crystal	space group	case	functional	remark	result
UNi2Si2	P4/nmm, tetragonal	-	HSE06	not the ground state	magnetic moment 0.44 μB/atom
C12H10N2Te2	P1, triclinic	-	r²SCAN+D3(BJ)	doubtful: the cell isn't fully relaxed	formation energy 0.05 eV/atom
WN	P63/mmc, hexagonal	-	AM05	-	density of states within about 0.2 eV of the Fermi level 0.502 states/eV per atom
Bi3Se3O	P63/m, hexagonal	-	PBEsol	-	volume 27.7 Å³/atom
SrFeAl2	P21/m, monoclinic	-	HSE06	-	density of states within about 0.4 eV of the Fermi level 0.474 states/eV per atom; largest spin moment on one atom 2.959 μB
Cu2SnGeO6	Pmm2, orthorhombic	under biaxial strain of -1% in the (001) plane	PBEsol+DMFT	doubtful: the run may have ended in a false, metastable or unconverged electronic or spin state	calculated band gap 1.94 eV
Pb4SSeTe2	P4mm, tetragonal	-	r2SCAN	-	energy relative to the P4/mmm order -21.09 meV/atom
InGa2TeSe2	P3m1, trigonal	under biaxial strain of -1% in the (0001) plane	evGW@r²SCAN	-	calculated band gap 1.55 eV
Ta2S5	Cmmm, orthorhombic	-	PBEsol	-	formation energy -0.65 eV/atom
Ba2SrScO6	Fm-3m, cubic	at p = 2 GPa	r2SCAN	-	density of states within about 0.2 eV of the Fermi level 1.550 states/eV per atom
Sc2GaF9	P-3m1, trigonal	-	GLLB-SC	doubtful	hole mass (harmonic mean over directions) 3.557 m_e
AlAg3	Pm-3m, cubic	-	PBEsol	-	bulk modulus 119 GPa
KMoOsO6	P312, trigonal	-	LDA+U	-	density of states within about 0.2 eV of the Fermi level 0.618 states/eV per atom; spin polarisation near the Fermi level 11.31 %; largest spin moment on one atom 0.864 μB
Ruddlesden-Popper Ba2SnO4	I4/mmm	+4.5% shear strain between [110] and [001]	PBEsol	-	energy relative to the unstrained cell 4.423 meV/atom; shear stress 1.947 GPa
HfTaV2O6	R3	-	r2SCAN	not the ground state	formation energy -2.87 eV/atom
Pd3Ni5	Cmmm, orthorhombic	-	PBEsol	-	volume 12.1 Å³/atom